Calculated properties

When the (1 0 0) facet of orthorhombic zinc germanium nitride (8.2 Å film) is calculated with PET-OMat-S (machine-learned potential), the surface energy σ is 1.50 J/m².
When the (11-20) surface of rhombohedral Sb (space group R-3m) (10.8 Å film) is calculated with DFT (PBEsol), the surface energy σ is 0.46 J/m².
We ran PET-MAD-S 1.6 (machine-learned potential) on the (11-20) facet of delafossite PdCoO2 (space group R-3m) (7.0 Å film) and found that its surface energy σ is 1.95 J/m².
When the (0001) facet of beta-molybdenum disilicide (space group P6222) (10.9 Å film) is calculated with DFT-LDA, the surface energy σ is 2.35 J/m².
When the (0 0 1) facet of orthorhombic WGeSi (space group Cmcm) (11.6 Å film) is calculated with MACE-MPA-0 (machine-learned potential), the surface energy σ is 1.48 J/m².
We ran DFT (PBEsol) on the (11-20) facet of hexagonal IrCu (space group P-6m2) (6.6 Å film) and found that its surface energy σ is 2.54 J/m².
We ran revPBE+D3(BJ) on the (11-20) surface of InBAs2 (space group R3m) (7.5 Å film) and found that its surface energy σ is 0.44 J/m².
When the (11-20) surface of CdZn4S5 (space group R3m) (5.8 Å film) is calculated with DFT (PBEsol), the surface energy σ is 0.51 J/m².
We ran PET-OMat-S (machine-learned potential) on the (0 1 0) facet of orthorhombic CoNiB (space group Ima2) (7.5 Å film) and found that its surface energy σ is 2.87 J/m².
We ran DFT (PBEsol) on the (010) surface of MgCdHgTe3 (space group Imm2) (9.2 Å film) and found that its surface energy σ is 0.27 J/m².
When the (0 0 1) facet of monoclinic PdNiSi2 (space group P21) (4.6 Å film) is calculated with DFT (PBE) (remark: doubtful: it includes the strain energy of another functional's geometry), the surface energy σ is 0.62 J/m².
When the (1 0 0) facet of tetragonal HgIn2 (space group I4/mmm) (3.4 Å film) is calculated with DFT (PBE) (remark: doubtful: it includes the strain energy of another functional's geometry), the surface energy σ is 0.58 J/m².